{"compound": "Rb1 S4 U1", "space_group": "C2/c", "method": "r²SCAN+rVV10", "electron effective mass in a direction tilted 2 degrees from the perpendicular to the ab plane [m0]": 6.3, "me* (2° from [100]) [m0]": 17}
{"compound": "I2 N2 Pb1", "space_group": "C2/m", "method": "r²SCAN+rVV10", "b-axis electron effective mass [m0]": 0.29, "me* along a [m0]": 0.30, "c-axis electron effective mass [m0]": 35}
{"compound": "Li3 Ni1 O6 Tl2", "space_group": "C2/m", "method": "r²SCAN+U", "electron effective mass at 5° from [10−1] [m0]": 2.4, "b-axis electron effective mass [m0]": 2.7, "effective electron mass m*e (∥ [101]) [m0]": 5.9}
{"compound": "K1 S1 Sb1 Se1", "space_group": "P-1", "method": "r²SCAN+rVV10", "me* (7° from [100]) [m0]": 0.15, "conduction-band effective mass at 18° to the b direction [m0]": 1.3, "electron effective mass in a direction tilted 19 degrees from the perpendicular to the ab plane [m0]": 5.2}
{"compound": "Sr2P2O7", "space_group": "C2/m", "method": "r²SCAN", "electron effective mass at 12° from [10−1] [m0]": 0.48, "b-axis electron effective mass [m0]": 0.53, "electron effective mass at 11° from [101] [m0]": 0.55}
{"compound": "Al1 Ga1 Se4 Zn1", "space_group": "I-4", "method": "r²SCAN", "in-plane electron effective mass m*ab [m0]": 0.19, "c-axis electron effective mass [m0]": 0.24}
{"compound": "Au1 Mg1 O6 Se2", "space_group": "C2/m", "method": "r²SCAN", "b-axis electron effective mass [m0]": 1.2, "electron effective mass in a direction tilted 13 degrees from the perpendicular to the ab plane [m0]": 20, "me* (13° from [100]) [m0]": 42}
{"compound": "H1 O6 Os1 Pb2", "space_group": "Cm", "method": "r²SCAN", "conduction-band effective mass 19° off the bc-plane normal [m0]": 1.2, "b-axis electron effective mass [m0]": 3.4, "electron mass 19° off the c-axis [m0]": 6.2}
{"compound": "Ag1 Al1 Hg2 Se4", "space_group": "I-42m", "method": "r²SCAN+rVV10", "in-plane electron effective mass m*ab [m0]": 0.071, "c-axis electron effective mass [m0]": 0.073}
{"compound": "C14H16N8O4Pt", "space_group": "P-1", "method": "r²SCAN+rVV10", "electron mass 5° off the c-axis [m0]": 2.6, "conduction-band effective mass 18° off the bc-plane normal [m0]": 30}
{"compound": "Fe1 I1 O6 Ra1", "space_group": "P312", "method": "r²SCAN", "in-plane electron effective mass m*ab [m0]": 1.9, "c-axis electron effective mass [m0]": 6.6}
{"compound": "Sr2HgOsO6", "space_group": "R3", "method": "r²SCAN", "in-plane electron effective mass m*ab [m0]": 6.4}
{"compound": "In4 O12 Sn3", "space_group": "P1", "method": "r²SCAN", "electron effective mass at 6° from [10−1] [m0]": 0.21, "effective mass of electrons in the plane perpendicular to that direction [m0]": 0.20}
{"compound": "Nb2 O12 Sr6 Zn1", "space_group": "C2/m", "method": "r²SCAN", "b-axis electron effective mass [m0]": 0.59, "me* along a [m0]": 0.97}
{"compound": "C1 La2 O7 Si1", "space_group": "P-1", "method": "r²SCAN", "electron mass 7° off the c-axis [m0]": 12, "conduction-band effective mass 7° off the bc-plane normal [m0]": 22, "b-axis electron effective mass [m0]": 30}
{"compound": "S3 Sn2", "space_group": "P21/m", "method": "r²SCAN+rVV10", "conduction-band effective mass 13° off the bc-plane normal [m0]": 0.37, "b-axis electron effective mass [m0]": 0.44, "electron mass 13° off the c-axis [m0]": 0.74}
{"compound": "C6H12PN3", "space_group": "R3m", "method": "r²SCAN+rVV10", "in-plane electron effective mass m*ab [m0]": 0.89, "c-axis electron effective mass [m0]": 0.81}
{"compound": "Ra2SrTi3O9", "space_group": "Cmm2", "method": "r²SCAN", "me* along a [m0]": 0.50, "b-axis electron effective mass [m0]": 0.51, "c-axis electron effective mass [m0]": 21}
{"compound": "Cs2 Pd1 Pt2 S4", "space_group": "Fmmm", "method": "r²SCAN+rVV10", "c-axis electron effective mass [m0]": 0.93, "b-axis electron effective mass [m0]": 1.9, "me* along a [m0]": 2.7}
{"compound": "As3 In5 Se3", "space_group": "Pmm2", "method": "r²SCAN+rVV10", "me* along a [m0]": 0.072, "b-axis electron effective mass [m0]": 0.088, "c-axis electron effective mass [m0]": 0.099}
{"compound": "As2 Eu1 Ga2 O7", "space_group": "R32", "method": "r²SCAN", "in-plane electron effective mass m*ab [m0]": 1.2, "c-axis electron effective mass [m0]": 27}
{"compound": "C16H24CaN6O10S4", "space_group": "P-1", "method": "r²SCAN+rVV10", "conduction-band effective mass 8° off the bc-plane normal [m0]": 10, "conduction-band effective mass at 8° to the b direction [m0]": 13}
{"compound": "Br6 Cl2 Mn1 Sn3", "space_group": "C2/m", "method": "r²SCAN+U+rVV10", "electron effective mass at 5° from [101] [m0]": 0.34, "b-axis electron effective mass [m0]": 0.57, "electron mass 26° off the c-axis [m0]": 0.90}
{"compound": "Ba2 S7 Ta2", "space_group": "C2/m", "method": "r²SCAN+rVV10", "electron mass 25° off the c-axis [m0]": 0.80, "b-axis electron effective mass [m0]": 2.3, "effective electron mass m*e (∥ [101]) [m0]": 2.6}